Within GGA-PBEsol, HfZrN in Cmmm (+2% uniaxial strain along [010]) is found to have a frequency of the lowest Γ-point optical mode (negative values denote imaginary frequencies) of 22.13 cm⁻¹. Within LDA, the tungsten molybdenum oxide WMoO6 in P4/n, #85 (remark: doubtful: it includes the strain energy of another functional's geometry) is found to have a formation energy of -2.34 eV/atom.